Simulation summary

non-crystalline SiO2 with 4.1 surface OH groups per square nanometer, reaction O-H* + Ru(EtCp)2 → O-Ru(EtCp)* + EtCpH (Ru(EtCp)2 = bis(ethylcyclopentadienyl)ruthenium) at a full inhibitor layer of butylphosphonic acid (bound by BuPO3H2 + OH* → PC4H10O3* + H2O; 3.4 per nm²), A = 1.45 nm², P = 10 Pa
functional: transition-state theory on ωB97M-V//r2SCAN+rVV10
remark: not checked against measurements; from a constrained structure, not a true saddle; one patch of a glass that a learned potential made; the slab has a lower form; with estimated vibrations
log10 of the first-order rate constant for reaction of the adsorbed species, in s⁻¹, at 250 °C: -64.0